PdNi$_{3}$SiGe$_{3}$ in Pm, uniaxial ε_[100] = +3.6%, ε$_{⊥}$ = 0 by PW91 → DOS near E$_{F}$ (about ±0.2 eV) 0.318 states/eV per atom
FeCo$_{2}$NiB$_{2}$ in Cm by DFT-LDA → DOS near E$_{F}$ (about ±0.2 eV) 1.109 states/eV per atom, degree of spin polarisation around E$_{F}$ -42.58 %, largest atomic spin magnetic moment 1.667 μB
Fe in Fm$\bar{3}$m by DFT (r2SCAN) (remark: doubtful) → DOS near E$_{F}$ (about ±0.2 eV) 1.595 states/eV per atom, mean magnitude of the group velocity on the Fermi surface 3.789 10⁵ m/s
FePt in Pm-3m by DFT (PBEsol) (remark: not the ground state) → DOS near E$_{F}$ (about ±0.2 eV) 1.387 states/eV per atom, mean magnitude of the group velocity on the Fermi surface 3.137 10⁵ m/s, degree of spin polarisation around E$_{F}$ -81.48 %, largest atomic spin magnetic moment 2.969 μB; vs observed: FePt (CuAuI type, P4/mmm): ordered moment 2.8 μB (for Fe, 300 K, ordered, moment parallel to c, neutron diffraction)
gamma-TiH in P4$_{2}$/mmc by PW91 → DOS near E$_{F}$ (about ±0.2 eV) 0.584 states/eV per atom, mean magnitude of the group velocity on the Fermi surface 2.452 10⁵ m/s
Ti$_{4}$C$_{3}$N in Pm$\bar{3}$m, under biaxial strain of -1.6% in the (001) plane by DFT (PBEsol) → DOS near E$_{F}$ (about ±0.2 eV) 0.217 states/eV per atom, strain-induced change in total energy 10.71 meV atom⁻¹, average of the two in-plane principal stresses (tension taken as positive) -11.31 GPa
L12 YIn$_{3}$ by WC → DOS near E$_{F}$ (about ±0.2 eV) 0.466 states/eV per atom
rock salt HfN in Fm$\bar{3}$m by PBEsol+SOC → DOS near E$_{F}$ (about ±0.2 eV) 0.309 states/eV per atom, mean magnitude of the group velocity on the Fermi surface 10.54 10⁵ m/s
Ti$_{2}$NiCu in P2$_{1}$/m, +0.75% uniaxial strain parallel to [001] by DFT (PBE) → DOS near E$_{F}$ (about ±0.2 eV) 0.664 states/eV per atom
Pd$_{2}$Ni$_{5}$ in C2/m, ferromagnetic configuration by DFT-LDA → DOS near E$_{F}$ (about ±0.2 eV) 1.675 states/eV per atom, degree of spin polarisation around E$_{F}$ -77.60 %, largest atomic spin magnetic moment 0.714 μB
VNbAl6 in C2/m, at 8 GPa by vdW-DF (remark: doubtful) → DOS near E$_{F}$ (about ±0.2 eV) 0.152 states/eV per atom
SnGe in I-4m2 by DFT (PBEsol) → DOS near E$_{F}$ (about ±0.2 eV) 0.427 states/eV per atom, mean magnitude of the group velocity on the Fermi surface 12.42 10⁵ m/s